Simulation summary

AM05 gives the intermetallic Sr2Ca(110) surface (space group I4/mmm, no. 139) (8.7-Å-thick slab) an average DOS within approximately ±0.2 eV of the Fermi level of 1.171 states/eV per atom. TM gives intermetallic SrMgAg (space group P4/nmm, no. 129) an average DOS within approximately ±0.2 eV of the Fermi level of 0.684 states/eV per atom. HSE gives the manganese iron boride MnFeB3 (space group Cmcm, no. 63) an average DOS within approximately ±0.2 eV of the Fermi level of 0.263 states/eV per atom, an electron spin polarization in an energy window around E_F of 2.69 % and a maximum spin magnetic moment on a single atom of 3.033 Bohr magnetons. GGA-PBEsol predicts that the intermetallic Y2CoZn(110) surface (space group Fm-3m, no. 225) (7.2-Å-thick slab) has an average DOS within approximately ±0.2 eV of the Fermi level of 0.885 states/eV per atom.